diamond cubic Si (Fd-3m), B on Si's site next to In on Si's site, net spin 0 μB at charge 0 and 1 μB at charge -1; DD-r2SCAN (remark: the spin is unsure; such values missed their lab check); spectral width of the emission at T = 0 K (e⁻ capture, initial q = 0) 0.13 eV; photoluminescence linewidth at 0 K for recombination of a valence-band hole with the defect in charge state -1 0.08 eV
wurtzite GaN (P63mc), F on N's site, net spin 1 μB at charge +1 and 0 μB at charge 0; DFT (r2SCAN) (remark: one charge is never the lowest (negative U); such values missed their lab check); photoluminescence linewidth at 0 K for recombination of a valence-band hole with the defect in charge state 0 0.42 eV
monoclinic HfO2 (P21/c), F on O's site next to interstitial H, on the O site with 4 Hf neighbours at a mean 2.20 Å, net spin 1 μB at charge -1 and 0 μB at charge -2, in a metastable form at charge -1; HISS (remark: it has rearranged away from the named sites; one charge is never the lowest (negative U); the host also self-traps holes; such values missed their lab check); photoluminescence linewidth at 0 K for recombination of a valence-band hole with the defect in charge state -2 0.50 eV
4H-silicon carbide (#186), Au-for-Si substitution, Si_h site, net magnetic moment 2 μB when the charge is -1 and 1 μB when it is -2; HISS (remark: such values missed their lab check); spectral width of the emission at T = 0 K (e⁻ capture, initial q = -1) 0.31 eV; photoluminescence linewidth at 0 K for recombination of a valence-band hole with the defect in charge state -2 0.31 eV
β-Si3N4 (P63/m), interstitial Ag, net spin 0 μB at charge +1 and 1 μB at charge 0; HISS (remark: such values missed their lab check); photoluminescence linewidth at 0 K for recombination of a valence-band hole with the defect in charge state 0 0.63 eV